With r2SCAN+rVV10, we obtain for CaLaTe2 (space group P6_3/mmc) a nearest-neighbour bond length d(Ca–Te) of 3.14 angstrom and a nearest-neighbour bond length d(La–Te) of 3.28 angstrom.

With r2SCAN+U, we obtain for Ag2CoF4 (space group Pbca) a nearest-neighbour bond length d(Co–F) of 2.02 angstrom and a nearest-neighbour bond length d(Ag–F) of 2.30 angstrom.